Q: What does SevenNet-0 (machine-learned potential) give for rhombohedral Bi3SbSn4O14 [R-3m] (remark: doubtful: the cell and its end members may not have kept one structure)?
A: The energy of mixing ΔE_mix (reference states: Bi2Sn2O7 and Sb2Sn2O7, both in space group Fd-3m) is -4.153 meV atom⁻¹.

Q: What does LAK give for BiSbSn2O7 [Imma] (remark: doubtful: it includes the strain energy of another functional's geometry)?
A: The energy of mixing ΔE_mix (reference states: Bi2Sn2O7 and Sb2Sn2O7, both in space group Fd-3m) is -2.241 meV atom⁻¹.